DFT results

hexagonal Ba3SrTa2O9 [P63/mmc, hexagonal]
functional: r²SCAN shifted to the HSE06 gap
RI at 589 nm (polarization ⊥ c): 1.97
c-axis refractive index at 589 nm: 1.92

monoclinic Ca2Bi10O17 [Cm, monoclinic]
functional: r²SCAN+rVV10 shifted to the HSE06 gap
c-axis refractive index at 589 nm: 2.44
n(589 nm) for E ⊥ bc: 2.48
n (E ∥ b, λ = 589 nm): 2.55